Computed values

wurtzite AlN in P63mc, Ge substituting for Al, under -0.5% of biaxial strain in the (0001) plane, 1 in 18; LDA (remark: doubtful); net spin moment of the cell 0.482 μB; largest spin moment on one atom 0.082 μB